amorphous Ge25Sb24Se28Te23
functional: DFT-r2SCAN
remark: a learned potential made the glass
static dielectric constant: 30.4

amorphous Hf28.2Al8.4O52N11.4
functional: DFT-r2SCAN
remark: a learned potential made the glass
static dielectric constant: 19.3

amorphous (Hf0.85Si0.15)O2
functional: r2SCAN+rVV10
remark: a learned potential made the glass
density: 8.204 g/cm³
Young's modulus: 125 GPa
mean coordination of the cations: 5.90
mean bond length: 2.053 Å
formation energy: -3.60 eV/atom

amorphous As2Se3
functional: DFT-HSE06
remark: a learned potential made the glass
theoretical gap without tail states: 2.14 eV

amorphous germanium-tellurium (33 at.% Ge and 67 at.% Te)
functional: r2SCAN+rVV10
remark: a learned potential made the glass
density: 5.430 g/cm³
Young's modulus: 22.8 GPa
mean coordination: 2.72
mean bond length: 2.681 Å
formation energy: 0.0559 eV/atom

amorphous cobalt-hafnium-boron (75 at.% Co, 15 at.% Hf and 10 at.% B)
functional: DFT-r2SCAN
remark: a learned potential made the glass
density: 10.15 g/cm³
mean coordination: 12.1
mean bond length: 2.547 Å
formation energy: -0.0493 eV/atom

amorphous IGTO (In:Ga:Sn = 57:33:10)
functional: r2SCAN+rVV10
remark: a learned potential made the glass
density: 6.361 g/cm³
Young's modulus: 111 GPa
mean coordination of the cations: 5.37
mean bond length: 2.075 Å
formation energy: -1.86 eV/atom

amorphous La54Zr46 oxide
functional: r2SCAN+rVV10
remark: a learned potential made the glass
density: 5.904 g/cm³
Young's modulus: 102 GPa
mean coordination of the cations: 6.58
mean bond length: 2.328 Å
formation energy: -3.72 eV/atom

amorphous germanium-antimony-selenium (33 at.% Ge, 30 at.% Sb and 37 at.% Se)
functional: r2SCAN with HSE06's shift
remark: a learned potential made the glass; this method failed a lab check: Tauc gap, between like materials
theoretical Tauc gap: 0.587 eV

amorphous arsenic-selenium-sulfur (27 at.% As, 42 at.% Se and 31 at.% S)
functional: r2SCAN with HSE06's shift
remark: a learned potential made the glass; this method failed a lab check: Tauc gap, between like materials
theoretical Tauc gap: 1.67 eV

amorphous germanium-antimony-tellurium-selenium (44 at.% Ge, 14 at.% Sb, 31 at.% Te and 11 at.% Se)
functional: r2SCAN with HSE06's shift
remark: a learned potential made the glass; this method failed a lab check: Tauc gap, between like materials
theoretical Tauc gap: 0.365 eV

amorphous germanium-arsenic-tellurium (40 at.% Ge, 21 at.% As and 39 at.% Te)
functional: r2SCAN with HSE06's shift
remark: a learned potential made the glass
refractive index at 1550 nm: 4.664

amorphous germanium-silicon-arsenic-selenium (18 at.% Ge, 24 at.% Si, 23 at.% As and 35 at.% Se)
functional: r2SCAN with HSE06's shift
remark: a learned potential made the glass
refractive index at 1550 nm: 3.106

amorphous Zr24Si9.3O66.7
functional: r2SCAN with HSE06's shift
remark: a learned potential made the glass
theoretical Tauc gap: 5.25 eV
refractive index at 633 nm: 1.985

amorphous Si0.85N0.15:H (20 at.% H, 2.154 g/cm3)
functional: DFT-r2SCAN
remark: a learned potential made the glass
static dielectric constant: 11.5

amorphous Si21Te49Se30
functional: r2SCAN+rVV10
remark: a learned potential made the glass
density: 4.482 g/cm³
Young's modulus: 14.9 GPa
mean coordination: 2.46
mean bond length: 2.502 Å
formation energy: -0.122 eV/atom

amorphous arsenic-antimony-selenium (33 at.% As, 16 at.% Sb and 51 at.% Se)
functional: DFT-r2SCAN
remark: a learned potential made the glass
static dielectric constant: 18.3

amorphous B54Si31Ti15 oxide
functional: DFT-r2SCAN
remark: a learned potential made the glass
static dielectric constant: 4.84

amorphous IGZO (In:Ga:Zn = 40:33:27)
functional: r2SCAN with HSE06's shift
remark: a learned potential made the glass
refractive index at 633 nm: 2.020

amorphous Hf88Mg12 oxide
functional: r2SCAN with HSE06's shift
remark: a learned potential made the glass
theoretical Tauc gap: 5.50 eV
refractive index at 633 nm: 2.062

amorphous Ta21.2Zn13O65.9
functional: r2SCAN+rVV10
remark: a learned potential made the glass
density: 7.444 g/cm³
Young's modulus: 92.3 GPa
mean coordination of the cations: 5.31
mean bond length: 1.982 Å
formation energy: -2.66 eV/atom

amorphous Si57B28Ba15 oxynitride with 36% N
functional: DFT-r2SCAN
remark: a learned potential made the glass
static dielectric constant: 7.04

amorphous gallium-arsenic-selenium (17 at.% Ga, 24 at.% As and 59 at.% Se)
functional: DFT-r2SCAN
remark: a learned potential made the glass
static dielectric constant: 12.0

amorphous Al45Sr27Si23Ba5 oxynitride with 32% N
functional: r2SCAN with HSE06's shift
remark: a learned potential made the glass
theoretical Tauc gap: 4.40 eV
refractive index at 633 nm: 1.797